Within GGA-PBEsol, the band of the umbrella of CH3 bonded to C (one mode per cell) at the reacting site after the step O-H* + Si(nPr)Cl3 → O-Si(nPr)Cl2* + HCl on hydroxyl-terminated α-Al$_{2}$O$_{3}$(0001) (15.3 μ-OH/nm²) (1.4 nm² surface cell) (remark: not checked against measurements; the product may have lower forms) is found to have an out-of-plane IR intensity per cell of 0.3 km/mol. Within r2SCAN+rVV10, the band of the antisymmetric Si-C stretch of CH3 bonded to Si (mixed with the rock of CH3 bonded to Si; 2 modes per cell) at the reacting site after the step N-H* + SiMe3(NMe2) → N-SiMe3* + HNMe2 on silicon (100)-(2×1) surface with one NH$_{2}$ group and one hydrogen atom per dimer and the groups lined up on one side of the row (1.2 nm² surface cell) (remark: not checked against measurements; the product may have lower forms) is found to have an out-of-plane IR intensity per cell of 0.7 km/mol. The band of the Si-O stretch of OH bonded to Si (mixed with the bend of OH bonded to Hf and Si; motion of the slab's own bonds; 2 modes per cell) at the reacting site after the step Hf-O-H* + Zr(NMe2)4 → Hf-O-Zr(NMe2)3* + HNMe2 (earlier: HfCl4 binds at O-H and loses Cl as HCl, then H2O replaces the grafted group's Cl with OH, releasing HCl (three times)) on hydroxylated (101) face of α-cristobalite SiO$_{2}$ with 4.9 OH nm⁻² present as single silanols (1.6 nm² surface cell) was studied in r2SCAN+rVV10 (remark: not checked against measurements; the product may have lower forms), where its out-of-plane IR intensity per cell equals 35 km/mol. The band of the Ga-O stretch of OH bonded to Ga and In (one mode per cell) at the reacting site after the step O-MoO2Cl* + H2O → O-MoO2(OH)* + HCl (earlier: MoO2Cl2 binds at O-H and loses Cl as HCl) on a-InGaZnO$_{4}$ terminated by OH at an areal density of 6.9 nm⁻² (1.2 nm² surface cell) was studied in r2SCAN+rVV10 (remark: not checked against measurements; one small patch, and a learned potential made the glass; the product may have lower forms), where its out-of-plane IR intensity per cell equals 6.6 km/mol.